DFT results

| Compound | Symmetry | System | Method | Result |
|---|---|---|---|---|
| ordered Ga₀.₂Al₀.₈P₀.₈As₀.₂(100) slab | #44 | 7.8 Å film | HSE | theoretical lowest direct bandgap 2.094 eV |
| Zr2AuAg | P4mm | - | r2SCAN+SOC | electronic density of states near the Fermi level (within about 0.4 eV) 0.507 states/eV per atom |